{"formula": "FePt₃Ni₁₂", "sg": "P4/mmm", "case": "at 4 GPa", "xc": "DFT-PBEsol", "net magnetic moment [μB/atom]": 0.7}
{"formula": "C₁₄H₁₈Br₂At₂N₂", "sg": "P1̄", "xc": "hybrid DFT (HSE06)", "calculated band gap [eV]": 3.4}
{"formula": "VIr3", "sg": "I4/mmm", "xc": "hybrid DFT (HSE06)", "density of states within about 0.2 eV of the Fermi level [states/eV per atom]": 0.480, "mean Fermi velocity [10⁵ m/s]": 5.085, "shear modulus (Hill average) [GPa]": 219.5, "Young's modulus (Hill average) [GPa]": 548.0, "elastic constant C11 [GPa]": 558.0, "elastic constant C12 [GPa]": 295.3}
{"formula": "CdAu2Ga", "sg": "P63/mmc", "xc": "SevenNet-l3i5 (machine-learned potential)", "remark": "without LO-TO splitting", "highest zone-center phonon frequency [cm-1]": 134}
{"formula": "ordered AlAs₀.₂₅Sb₀.₇₅", "sg": "Pmm2", "xc": "PET-OMat-S+D3(BJ) (machine-learned potential)", "volume [Å³/atom]": 27}
{"formula": "C₆H₂Br₄", "sg": "P2₁/c", "xc": "HSE06+BSE", "binding energy of the lowest direct exciton [eV]": 1.340, "refractive index at 589 nm with excitons": 2.154}
{"formula": "NaMgSbCl6", "sg": "P312", "xc": "DFT (LDA)", "mean electron effective mass [m_e]": 0.95}
{"formula": "CuAl₈", "sg": "I4/mmm", "xc": "hybrid DFT (HSE06)", "bulk modulus [GPa]": 88}
{"formula": "FeRh₂Al₃", "sg": "P4/mmm", "case": "+5.4% shear strain between [100] and [001]", "xc": "PET-OMat-S (machine-learned potential)", "energy relative to the unstrained cell [meV/atom]": 13.57, "shear stress [GPa]": 6.235}
{"formula": "Co₂Fe₃Ni₂", "sg": "R3m", "xc": "SevenNet-l3i5 (machine-learned potential)", "lowest optical phonon at the zone centre (negative if imaginary) [cm⁻¹]": 57.14}
{"formula": "K2Na2PoSe", "sg": "P4/nmm", "xc": "DFT (LDA)", "bulk modulus [GPa]": 23}
{"formula": "corundum-type indium sesquioxide", "xc": "mBJ", "remark": "doubtful", "hole mass (harmonic mean over directions) [m_e]": 1.789}
{"formula": "bismuth selenide iodide (BiSeI)", "sg": "P2₁/m", "xc": "rev-vdW-DF2", "hole mass (harmonic mean over directions) [m_e]": 0.935, "shear modulus (Hill average) [GPa]": 7.98, "Young's modulus (Hill average) [GPa]": 20.69, "Poisson's ratio (Hill average)": 0.297}
{"formula": "Mo₃Ti₂Se₇Te₃", "sg": "P3m1", "xc": "rev-vdW-DF2", "calculated band gap [eV]": 0.0}
{"formula": "YHfNO₂", "sg": "I2₁2₁2₁", "case": "at 5 GPa", "xc": "DFT (r2SCAN)", "mean electron effective mass [m_e]": 0.57}
{"formula": "Ba2La2O5", "sg": "P21/c", "case": "+1.5% biaxial strain in the (001) plane", "xc": "DFT-PBEsol", "remark": "doubtful", "mean electron effective mass [m_e]": 0.71}